Simulation summary

M05-2X gives PbHg4Te5 (I-4m2) (remark: doubtful) a calculated min. direct gap of 2.429 eV.